Simulation summary

crystal; case; functional; remark; result
amorphous In-Zn-O with In:Zn = 5:1; "O atom (of a hydroxyl; neighbours Zn at 1.91 Å (which has 3 O), Zn at 1.96 Å (4 O); H at 1.000 Å; 1.0 Å from the defect) at interstitial H (charge -1; as a hydroxyl; nearest metals Zn at 2.4 Å, Zn at 2.4 Å, Zn at 2.5 Å, In at 2.5 Å and In at 3.1 Å)"; LAK on r2SCAN geometries; "such values missed their lab check; a learned potential made the glass; metals trap two of the electrons, and in HSE06 such forms are almost never as stable as charge +1; includes a lasting rearrangement of the glass"; "quadrupole coupling C_Q of ¹⁷O 5.02 MHz; field-gradient asymmetry η 0.84"
amorphous In-Ga-Zn-O (In:Ga:Zn = 1:4:1); "O atom (bonded to 3 Ga; 2.86 Å from the defect) at interstitial H (charge -1; as H on metal; nearest metals Ga at 1.6 Å, Zn at 1.8 Å, Ga at 2.8 Å, Ga at 2.9 Å and Ga at 3.0 Å)"; HSE06 on r2SCAN geometries; "such values missed their lab check; a learned potential made the glass; usually not the lowest form at this charge"; quadrupole coupling C_Q of ¹⁷O 5.70 MHz
amorphous Ga-Zn-O with Ga:Zn = 1:5; O atom (bonded to 3 Zn at 1.90 to 1.93 Å), defect-free, quenched sample 3; HSE06 on r2SCAN geometries; "such values missed their lab check; a learned potential made the glass"; quadrupole coupling C_Q of ¹⁷O 4.46 MHz
amorphous In-Ga-O with In:Ga = 3:1; "O atom (bonded to 4 In; 2.99 Å from the defect) at interstitial H (charge +1; as a hydroxyl; nearest metals In at 2.4 Å, In at 2.6 Å, Ga at 2.8 Å, In at 2.8 Å and In at 3.0 Å)"; LAK on r2SCAN geometries; "such values missed their lab check; a learned potential made the glass; includes a lasting rearrangement of the glass"; quadrupole coupling C_Q of ¹⁷O 1.75 MHz
amorphous In-Zn oxide (In:Zn = 1:5); "O atom (bonded to 1 In and 3 Zn; 3.73 Å from the defect) at interstitial H (charge +1; as a hydroxyl; nearest metals Zn at 2.3 Å, Zn at 2.4 Å, Zn at 2.5 Å, Zn at 2.5 Å and Zn at 2.8 Å)"; HSE06 on r2SCAN geometries; "such values missed their lab check; a learned potential made the glass"; quadrupole coupling C_Q of ¹⁷O 2.56 MHz
amorphous In-Ga-Zn oxide (In:Ga:Zn = 1:3:6); "O atom (bonded to 1 In, 1 Ga and 2 Zn; 2.71 Å from the defect) at interstitial H (charge -1; as H on metal; nearest metals Zn at 1.7 Å, Ga at 1.9 Å, Ga at 2.8 Å, In at 2.8 Å and Zn at 2.9 Å)"; HSE06 on r2SCAN geometries; "such values missed their lab check; a learned potential made the glass; usually not the lowest form at this charge; the sign means little, as η is near 1"; quadrupole coupling C_Q of ¹⁷O -2.55 MHz
amorphous Ga-Zn-O with Ga:Zn = 1:1; "O atom (bonded to 4 Zn; 3.11 Å from the defect) at an O vacancy with one H 2.8 Å away (charge -1; as H on metal; the missing O was bonded to 2 Ga and 1 Zn; the metals nearest to the vacant site are Ga at 1.5 Å, Zn at 1.9 Å, Ga at 2.1 Å, Zn at 3.3 Å and Ga at 3.4 Å)"; LAK on r2SCAN geometries; "such values missed their lab check; a learned potential made the glass; metals trap two of the electrons"; quadrupole coupling C_Q of ¹⁷O -1.94 MHz
amorphous In-Ga-Zn-O (In:Ga:Zn = 10:1:1); "O atom (neighbours Ga at 1.88 Å (which has 4 O), In at 2.05 Å (5 O), In at 2.14 Å (3 O); 2.66 Å from the defect) at an O vacancy with one H 2.3 Å away (charge -1; as H on metal; the missing O was bonded to 3 In; the metals nearest to the vacant site are In at 1.5 Å, In at 1.9 Å, In at 2.3 Å, In at 3.1 Å and In at 3.5 Å)"; HSE06 on r2SCAN geometries; "such values missed their lab check; a learned potential made the glass; it may ionize in a larger cell; metals trap two of the electrons, and in HSE06 such forms are almost never as stable as charge +1"; "quadrupole coupling C_Q of ¹⁷O 6.39 MHz; field-gradient asymmetry η 0.32"
amorphous In-Ga-Zn-O (In:Ga:Zn = 2:1:2); "O atom (bonded to 3 In and 1 Ga; 2.49 Å from the defect) at an O vacancy (charge 0; the missing O was bonded to 2 In and 1 Ga; nearest metals In at 1.5 Å, In at 2.0 Å, Ga at 2.1 Å, Ga at 3.2 Å and Zn at 3.4 Å)"; r²SCAN; "such values missed their lab check; a learned potential made the glass"; "quadrupole coupling C_Q of ¹⁷O -2.61 MHz; field-gradient asymmetry η 0.49"
amorphous In-Ga-Zn-O (In:Ga:Zn = 1:1:2); "O atom (bonded to 1 In and 2 Ga; 2.29 Å from the defect) at an O vacancy holding one H (charge -1; as H on metal; the missing O was bonded to 1 In, 1 Ga and 2 Zn; nearest metals In at 1.6 Å, Ga at 1.6 Å, Zn at 2.5 Å, Ga at 2.9 Å and Zn at 2.9 Å)"; HSE06 on r2SCAN geometries; "such values missed their lab check; a learned potential made the glass; metals trap two of the electrons, and in HSE06 such forms are almost never as stable as charge +1"; quadrupole coupling C_Q of ¹⁷O 5.66 MHz
amorphous Ga-Zn-O with Ga:Zn = 5:1; "O atom (bonded to 3 Ga; 3.55 Å from the defect) at an O vacancy (charge +2; the missing O was bonded to 3 Ga; nearest metals Ga at 2.2 Å, Ga at 2.3 Å, Ga at 2.4 Å, Ga at 2.9 Å and Ga at 3.3 Å)"; LAK on r2SCAN geometries; "such values missed their lab check; a learned potential made the glass"; quadrupole coupling C_Q of ¹⁷O 5.92 MHz
amorphous In-Ga-Zn-O (In:Ga:Zn = 5:1:3); O atom (bonded to 3 In and 1 Zn at 1.94 to 2.57 Å), defect-free, quenched sample 5; r²SCAN; "such values missed their lab check; a learned potential made the glass; the sign means little, as η is near 1"; "quadrupole coupling C_Q of ¹⁷O -2.05 MHz; field-gradient asymmetry η 0.92"